1. MgCdAl4O8 (F-43m): PBEsol+D4 average volume per atom 10 Å³ per atom
2. Fe2 La1 Si2 (I4/mmm, no. 139): DFT (r2SCAN) near-Fermi-level density of states (DOS, window half-width ≈ 0.2 eV) 0.588 states/eV per atom
3. Ag1 Cu5 Ta2 (P4/mmm, no. 123): DFT-PBEsol single-crystal elastic constant C33 223.3 GPa, single-crystal elastic constant C44 117.3 GPa, ν_VRH 0.357, speed of sound (longitudinal, polycrystalline) 4.721 km/s, transverse elastic wave velocity in the polycrystal 2.226 km/s, θD from the mean sound velocity 313.5 K
4. Al1 B1 Cu2 S4 (I-4, no. 82): SevenNet-0 (machine-learned potential) (remark: without LO-TO splitting) top zone-centre optical mode 550 cm^-1